Calculated properties

| compound | space group | case | functional | remark | result |
|---|---|---|---|---|---|
| gas-phase protolysis Pt(CH3)2(cod) + HBr → Pt(CH3)(cod)Br + CH4 | - | cod: 1,5-cyclooctadiene | transition-state theory with Eckart tunneling on ωB97M-V//ωB97X-D3(BJ) | this method missed its lab check on rates | log₁₀ reaction probability per collision (100 °C, high-pressure limit) -8.6; log₁₀ reaction probability per collision (200 °C, high-pressure limit) -7.8; log₁₀ reaction probability per collision (300 °C, high-pressure limit) -7.2; log₁₀ reaction probability per collision (400 °C, high-pressure limit) -6.8 |
| 3C-silicon carbide | F-43m | substitutional iron on the silicon site, 3C polytype, charge 0, spin 2, about C3v symmetry, nucleus: Si with 4 C at 1.88 to 1.89 Å, 3.07 Å from the atom with the most spin, mean of 3 alike | PBEsol on HSE06 geometries | may be spin-contaminated | spin-up minus spin-down electron count in the atom's Voronoi cell 0.019 electrons |
| a-SiO2 surface at a coverage of 4.1 OH/nm² | - | band of the symmetric C-H stretch of CH2 bonded to two C (one mode per cell) at the reacting site before the step O-H* + O-Ru(EtCp)* → (O)2Ru* + EtCpH (earlier: Ru(EtCp)(dmpd) binds at O-H and loses dmpd as Hdmpd; dmpd = 2,4-dimethylpentadienyl), 1.5 nm² per periodic cell | rev-vdW-DF2 | one small patch, and a learned potential made the glass | avg. bond length (stretching bonds) 1.108 Å |
| reaction Cu(hfac)(cod)* + H* → Cu(cod)* + Hhfac* on Al/Cu-terminated θ-CuAl2(101) | - | Hhfac: hexafluoroacetylacetone (enol), cod: 1,5-cyclooctadiene, hfac: hexafluoroacetylacetonate | RPBE//rev-vdW-DF2 | this method puts whole depositions too far uphill | energy change of the surface reaction, each species adsorbed on its own -0.06 eV |